AsGa2InN2(11-20) (No. 156), slab thickness = 3.6 Å
functional: SevenNet-l3i5 (machine-learned potential)
surface formation energy: 0.4 J m-2

Mg3Ni4P4 (No. 12), neutral V_Mg (6-fold site), 33-site supercell, all Δμ = 0 relative to the elemental phases
functional: LDA
remark: doubtful: it includes the strain energy of another functional's geometry
E_form: 1.4 eV

Ti3Te2 (I4/mmm), sheet, 1 layer
functional: vdW-DF-cx
N(E) within ~0.2 eV of E_F: 0.863 states/eV per atom

Br6Cs2Ge(111) (No. 225), slab thickness = 12.3 Å
functional: r2SCAN+SOC
remark: doubtful: it includes the strain energy of another functional's geometry
surface formation energy: 0.1 J m-2

Ag5Pd4 (No. 12)
functional: r²SCAN
lattice constant a: 8.913 angstrom
length of lattice vector b: 4.028 angstrom
c: 8.487 angstrom

SrTe2(100) (No. 140), slab thickness = 10.4 Å
functional: HSE
surface formation energy: 0.4 J m-2

Ba6Bi3O2 (I4/mmm), neutral O vacancy, 33-atom cell
functional: HSE
N(E) within ~0.4 eV of E_F: 0.395 states/eV per atom

CoFeNi4Pt4 (No. 99)
functional: GGA-PBEsol
magnetic moment: 0.8 μB/atom

pyrochlore-type indium pyrosilicate, Ir_In, substitution level 1/8
functional: SevenNet-0 (machine-learned potential)
substitution energy: 3.6 eV

MoNb5Ti2 (No. 139)
functional: r²SCAN
N(E) within ~0.4 eV of E_F: 1.389 states/eV per atom

Al5Ni4Ru (No. 123), Pb_Al (site 3 of 3), substitution level 1/20
functional: HSE
N(E) within ~0.4 eV of E_F: 0.280 states/eV per atom

Al5La3O14Sn (No. 150)
functional: GGA-PBEsol
E_form: -3.1 eV/atom

Hf3Si(100) (No. 139), slab thickness = 8.2 Å
functional: SCAN+rVV10
N(E) within ~0.2 eV of E_F: 1.079 states/eV per atom

Cd2S3Se2Zn3(100) (No. 44), slab thickness = 6.0 Å
functional: r²SCAN
surface formation energy: 0.5 J m-2

strontium gallium sulfide (No. 97)
functional: LDA
incompressibility: 48 GPa

GeLiLuPd (No. 216), Ca_Lu, substitution level 1/8
functional: BEEF-vdW
remark: doubtful: it includes the strain energy of another functional's geometry
substitution energy: 0.4 eV